formula, case, theory, remark, initial-state O 1s core-level shift (CLS) from the mean O binding energy in the defect-free film [eV], "O 1s BE shift (initial state only, same atom, defective minus pristine) [eV]"
glassy InGaZnO4, "O atom (bonded to 1 In, 2 Ga and 1 Zn; 3.21 Å from the defect) at interstitial H (charge -1; as H on metal; nearest metals Ga at 1.7 Å, Zn at 1.7 Å, Zn at 2.8 Å, Ga at 3.1 Å and Zn at 3.2 Å)", DFT-r2SCAN, "not checked against measurements; a learned potential made the glass; usually not the lowest form at this charge; without the cell's charged background, about 0.2 eV higher per unit of positive charge; with the core hole its sign may differ", -0.34, -0.23